{"formula": "rhombohedral CaMgAu2", "sg": "No. 166", "case": "(11-20)-oriented surface, 11.6 Å thin film", "xc": "r²SCAN", "electron work function [eV]": 3.55}
{"formula": "Pd3In2Sb", "case": "(110) film, about 12 Å thick (on the ordered crystal's own axes), with Tl for the outermost In", "xc": "r²SCAN", "electron work function [eV]": 4.35}
{"formula": "tetragonal CaGa4", "sg": "No. 139", "case": "(100)-oriented surface, 13.0 Å thin film", "xc": "BEEF-vdW", "electron work function [eV]": 4.01}
{"formula": "LaAuCu2", "case": "(11-20)-oriented film, film thickness ~9 Å, plane indexed on the ordered lattice, Ag replacing the outermost Au atoms", "xc": "r²SCAN", "electron work function [eV]": 3.63}
{"formula": "Fe2C", "case": "(010) film, about 10 Å thick", "xc": "PBEsol", "electron work function [eV]": 4.97}
{"formula": "hexagonal HfAuAl", "sg": "No. 189", "case": "(10-10)-oriented surface, 17.5 Å thin film", "xc": "PBEsol", "electron work function [eV]": 4.04}
{"formula": "HfTiV2N4", "sg": "R3m", "case": "(11-20) surface, 7.5 Å film", "xc": "r2SCAN+SOC", "electron work function [eV]": 3.34}
{"formula": "tetragonal Ti3Ru2", "sg": "No. 123", "case": "(110)-oriented surface, 4.3 Å thin film", "xc": "PBEsol", "electron work function [eV]": 4.27}
{"formula": "trigonal Sc2AuGa3", "sg": "No. 156", "case": "(11-20)-oriented surface, 10.8 Å thin film", "xc": "r2SCAN+SOC", "electron work function [eV]": 4.33}
{"formula": "monoclinic Pd2Au3CuSn6", "sg": "No. 12", "case": "(110)-oriented surface, 8.2 Å thin film", "xc": "HSE06", "electron work function [eV]": 4.46}
{"formula": "Ni2AuGa", "sg": "Pmma", "case": "(100) surface, 8.9 Å film", "xc": "r²SCAN", "electron work function [eV]": 4.36}
{"formula": "Ta2WB2", "case": "(100)-oriented film, slab thickness of about 12 Å, surface indexed in the ordered cell", "xc": "r²SCAN", "electron work function [eV]": 4.26}